YIn2GaN4 (Pm) by GGA-PBEsol (remark: doubtful) => ⟨ε∞⟩ 7.597, zero-frequency electronic refractive index (directional average) 2.756
Mg4Te3O (P-43m) by HSE06 hybrid DFT => incompressibility 49 GPa
Pd2AuIn3 (P-3m1) by HSE12s => density of electronic states g(E) within roughly 0.2 eV on either side of the Fermi level 0.219 states/eV per atom
ordered GeS0.5Se1.5 (Cm), -3.6% biaxial strain in the (001) plane by rVV10 => calculated electronic band gap 0.47 eV
InAl3N3P (Amm2) by vdW-DF2 => density of electronic states g(E) within roughly 0.2 eV on either side of the Fermi level 0.082 states/eV per atom
PtSnS (Pca2_1) by r2SCAN meta-GGA => electron band mass 0.22 m_0
WSi3O8 (Immm) by SevenNet-l3i5 (machine-learned potential) => lowest zone-center optical phonon frequency (negative if imaginary) -156.3 cm^-1
Hf2CSn MAX phase by SevenNet-0 (machine-learned potential) => E_form -0.82 eV atom⁻¹
HfSn4S6Se4 (P3m1), +0.75% biaxial strain in the (0001) plane by r²SCAN+D3(BJ) (remark: without LO-TO splitting) => highest optical phonon frequency at Γ 346 cm^-1
ZrSn2Se4Te2 (P3m1) by DFT-LDA => density of electronic states g(E) within roughly 0.2 eV on either side of the Fermi level 0.198 states/eV per atom
Hf6PtAl2 (P-62m) by vdW-DF-cx => cell volume per atom 19.9 Å^3/atom
AgCuAl2 (Pmmm) by DFT-LDA => cell volume per atom 14.2 Å^3/atom
LiKO (R3m) by GGA-PBEsol => electron band mass 0.43 m_0
CuZnGe (F-43m) by r²SCAN+SOC => density of electronic states g(E) within roughly 0.2 eV on either side of the Fermi level 0.290 states/eV per atom, average vF 11.21 10⁵ m/s
Ga3Sn (Pm-3m) by HSE06 hybrid DFT => calculated electronic band gap 0.00 eV
Ag2ZnSnTe4 (I-4), +0.75% biaxial strain in the (001) plane by HSEsol => calculated electronic band gap 0.86 eV